Simulation summary

Q: What does PW91 give for neutral interstitial boron (B_i) in Ba2Pd7Hg3O14 (C2/m, no. 12) (pure-element reservoirs, 26-atom supercell) (remark: doubtful: it includes the strain energy of another functional's geometry)?
A: The energy of formation is -1.78 eV.

Task: estimate the PBEsol result for a neutral Sr vacancy (11-fold site) in LiSr2Ge3 (Pnnm) (48-atom cell, from the pure elements).
Answer: energy of formation 2.80 eV

Q: What does PBE+D3 give for a neutral Mg vacancy in rutile MgF2 (P42/mnm) (under -2.4% of biaxial strain in the (001) plane, 24-atom cell, Mg-rich) (remark: doubtful: it includes the strain energy of another functional's geometry)?
A: The energy of formation is 13.00 eV.

Task: estimate the PBEsol result for a neutral O vacancy (next to 2 Hf, 1 Nb and 1 Zr) in HfZrNb2O8 (Pm) (24-atom cell, from the pure elements).
Answer: energy of formation 5.73 eV